Hf2TaN (space group Cmmm), on the lattice of Hf2ZrN | r²SCAN | near-Fermi-level density of states (DOS, window half-width ≈ 0.2 eV): 0.451 states/eV per atom | unscreened plasma energy averaged over polarisation directions: 3.703 eV | ρ × λ (directional average): 17.45 10⁻¹⁶ Ω m²